Compound  System  Theory  Remark  Result
short-circuited Mo(110)/wurtzite Al<sub>0.67</sub>Sc<sub>0.33</sub>N(0001)/Mo(110) capacitor  8 cation planes thick, ordered alloy with zigzag chains of the rarer cation, bcc Mo strained to fit the film, single domain, with Ti in place of the metal of the electrode's first plane at its top interface, polarized toward the top interface, planes counted from the interface that the polarization points away from  r²SCAN+rVV10  not checked against measurements; an interface reacted  average cation Bader charge in cation layer 7 2.10 e; average cation Bader charge in cation layer 8 1.38 e
ferroelectric o-phase (Pca21) Hf<sub>0.5</sub>Zr<sub>0.5</sub>O<sub>2</sub> (001) layer between two grounded Ti-terminated TiN (111) contacts  8 cation planes thick, ordered alloy, rock-salt TiN strained to fit the film, abrupt single-domain model, polarization counted from cubic fluorite, polarized from bottom to top, with one added O atom between cation planes 6 and 7 from the bottom, one per 79 Å², neutral cell, planes counted from the interface that the polarization points away from  r²SCAN+rVV10  not checked against measurements; the film became distorted at an interface  average cation Bader charge in cation layer 7 2.64 e; average cation Bader charge in cation layer 8 1.98 e
a shorted capacitor of wurtzite Al0.67Sc0.33N (0001) between Pt(111) electrodes  8 cation planes thick, ordered alloy with zigzag chains of the rarer cation, fcc Pt strained to fit the film, abrupt single-domain model, with Ti in place of the metal of the electrode's first plane at its top interface, polarized toward the top interface, planes counted from the interface that the polarization points away from  r²SCAN+rVV10  not checked against measurements; an electrode reconstructed  average cation Bader charge in cation layer 7 2.23 e; average cation Bader charge in cation layer 8 1.70 e
a shorted capacitor of wurtzite AlN (0001) between Ru(0001) electrodes  8 cation planes thick, hcp Ru strained to fit the film, abrupt single-domain model, with 1 N added for each outermost cation at its top interface, polarized toward the top interface, planes counted from the interface that the polarization points away from  r²SCAN+rVV10  not checked against measurements  average cation Bader charge in cation layer 7 2.40 e; average cation Bader charge in cation layer 8 2.40 e
short-circuited W(110)/wurtzite AlN(0001)/W(110) capacitor  8 cation planes thick, bcc W strained to fit the film, abrupt single-domain model, polarized from bottom to top, with one N vacancy in the layer of cation plane 3 from the bottom, one per 42 Å², neutral cell, planes counted from the interface that the polarization points away from  r²SCAN+rVV10  not checked against measurements  average cation Bader charge in cation layer 7 2.39 e; average cation Bader charge in cation layer 8 2.18 e
shorted MIM capacitor with a wurtzite GaN(0001) layer and SrMoO<sub>3</sub>(001) electrodes (MoO<sub>2</sub> termination)  8 cation planes thick, cubic perovskite SrMoO3 strained to fit the film, abrupt single-domain model, planes counted from the interface that the polarization points away from  r²SCAN+rVV10  not checked against measurements  average cation Bader charge in cation layer 7 1.62 e; average cation Bader charge in cation layer 8 1.44 e
a shorted capacitor of polar (Pca21) Hf0.5Zr0.5O2 (001) between Mo(110) electrodes  8 cation planes thick, ordered alloy, bcc Mo strained to fit the film, abrupt single-domain model, polarization counted from cubic fluorite, polarized from bottom to top, with one added O atom between cation planes 1 and 2 from the bottom, one per 79 Å², neutral cell, planes counted from the interface that the polarization points away from  r²SCAN+rVV10  not checked against measurements; the defect may be spread over several sites  average cation Bader charge in cation layer 7 2.66 e; average cation Bader charge in cation layer 8 2.29 e
(0001)-oriented wurtzite Al<sub>0.67</sub>Sc<sub>0.33</sub>N between short-circuited titanium-terminated TiN(111) electrodes  8 cation planes thick, ordered alloy with zigzag chains of the rarer cation, rock-salt TiN strained to fit the film, abrupt single-domain model, polarized from bottom to top, with one N vacancy in the layer of cation plane 5 from the bottom, one per 55 Å², neutral cell, planes counted from the interface that the polarization points away from  r²SCAN+rVV10  not checked against measurements; the electrode is strained by up to 5.6%  average cation Bader charge in cation layer 7 2.22 e; average cation Bader charge in cation layer 8 1.70 e
shorted MIM capacitor with a wurtzite GaN(0001) layer and SrVO<sub>3</sub>(001) electrodes (SrO termination)  8 cation planes thick, cubic perovskite SrVO3 strained to fit the film, abrupt single-domain model, planes counted from the interface that the polarization points away from  r²SCAN+rVV10  not checked against measurements; an electrode reconstructed  average cation Bader charge in cation layer 7 1.61 e; average cation Bader charge in cation layer 8 1.47 e
shorted capacitor of tetragonal (P4mm) PbZr0.5Ti0.5O3 (001) between Ru(0001) electrodes  11 cation planes thick, ending in PbO, ordered alloy, hcp Ru strained to fit the film, single domain, planes counted from the interface that the polarization points away from  r²SCAN+rVV10  not checked against measurements; an interface reacted  average cation Bader charge in cation layer 7 1.39 e; average cation Bader charge in cation layer 8 2.45 e; average cation Bader charge in cation layer 9 1.39 e; average cation Bader charge in cation layer 10 2.45 e; average cation Bader charge in cation layer 11 0.91 e